{"compound": "Ba2CoReO6 (barium cobalt rhenium oxide)", "space_group": "Fm-3m, No. 225", "system": "neutral Co vacancy defect, 40-atom supercell, referenced to the pure elements", "method": "vdW-DF2", "remark": "not the ground state; doubtful: it includes the strain energy of another functional's geometry", "energy of formation [eV]": 0.59}